{"compound": "HfTi2", "space_group": "P-3m1, trigonal", "method": "AM05", "remark": "doubtful: the average over energy may be far from the value at the Fermi level itself, and can even change the other way", "electronic DOS in a window of about ±0.4 eV centered on the Fermi energy [states/eV per atom]": 1.156}
{"compound": "Ge3C", "space_group": "P-6m2, hexagonal", "method": "PBEsol", "electronic DOS in a window of about ±0.4 eV centered on the Fermi energy [states/eV per atom]": 0.202}
{"compound": "Sr2FeCoO6", "space_group": "Fm-3m, cubic", "system": "neutral V_Sr center, 40-atom cell", "method": "LDA", "remark": "doubtful", "electronic DOS in a window of about ±0.4 eV centered on the Fermi energy [states/eV per atom]": 0.468, "net spin magnetic moment per cell [Bohr magnetons]": 22.65}
{"compound": "ordered Zr0.5Ti0.5Ta6", "space_group": "R-3, rhombohedral", "method": "PBEsol", "electronic DOS in a window of about ±0.4 eV centered on the Fermi energy [states/eV per atom]": 1.396, "formation energy referenced to the R-3 phases of TiTa6 and ZrTa6 [meV/atom]": 2.564}